{"compound": "S2 Se4 Ti2 W1", "space_group": "P3m1", "system": "same cell size and shape as WMo2S2Se4", "method": "HSEsol", "calculated band gap [eV]": 0.39}
{"compound": "Zn2CdSe3", "space_group": "Cmc21", "method": "SevenNet-0+D3(BJ) (machine-learned potential)", "volume [Å³/atom]": 24.6}
{"compound": "Co3 Ga6 Ni2 Rh1", "space_group": "I4/mmm", "system": "+1.5% (110) biaxial strain", "method": "DFT (r2SCAN)", "calculated band gap [eV]": 0.00}
{"compound": "Cs2KCrF6", "space_group": "Fm-3m", "method": "SCAN", "largest spin moment on one atom [μB]": 2.830}
{"compound": "As4 Pt4 Zr3", "space_group": "I-42m", "method": "hybrid DFT (HSE06)", "remark": "doubtful: it includes the strain energy of another functional's geometry", "formation energy [eV/atom]": -1.03}
{"compound": "ordered Hg0.75Zn0.25Te", "space_group": "Pmm2", "method": "hybrid DFT (HSE06)", "calculated band gap [eV]": 0.36}
{"compound": "CoPtAl2", "space_group": "R3", "method": "SevenNet-l3i5 (machine-learned potential)", "transverse speed of sound in a polycrystal [km/s]": 2.463, "elastic Debye temperature [K]": 347.1}
{"compound": "Cd3 Mg2 Se4 Te1", "space_group": "Imm2", "method": "mBEEF", "remark": "doubtful: it includes the strain energy of another functional's geometry", "formation energy [eV/atom]": -0.92}
{"compound": "H4 Ni1 Rb2", "space_group": "I4/mmm", "method": "DFT-PBEsol", "remark": "doubtful", "hole mass (harmonic mean over directions) [m_e]": 8.963}
{"compound": "In3 Pu1", "space_group": "P4/mmm", "system": "+2.4% (001) biaxial strain", "method": "PET-OMat-S (machine-learned potential)", "remark": "not the ground state", "energy relative to the unstrained cell [meV/atom]": 6.917, "mean in-plane stress, positive in tension [GPa]": 1.751}
{"compound": "Ir8 Mo1", "space_group": "I4/mmm", "method": "GFN1-xTB (tight binding)", "remark": "without LO-TO splitting", "highest zone-center phonon [cm-1]": 156}
{"compound": "Ge1 Ir2 Si3 Ti4", "space_group": "Amm2", "method": "hybrid DFT (HSE06)", "volume [Å³/atom]": 14.7}
{"compound": "wurtzite-stannite Cu2CdGeS4", "space_group": "Pmn21", "method": "DFT-PBEsol", "hole mass (harmonic mean over directions) [m_e]": 0.319}
{"compound": "Se3 Ta2", "space_group": "P21/m", "system": "+0.75% (100) biaxial strain", "method": "DFT (r2SCAN)", "volume [Å³/atom]": 20.5}
{"compound": "Bi1 H1 In1 K1", "space_group": "P3m1", "method": "r2SCAN+rVV10", "bulk modulus [GPa]": 22}
{"compound": "Ba1 O6 Sr1 Zr2", "space_group": "Pmm2", "method": "SevenNet-l3i5+D3(BJ) (machine-learned potential)", "bulk modulus [GPa]": 147}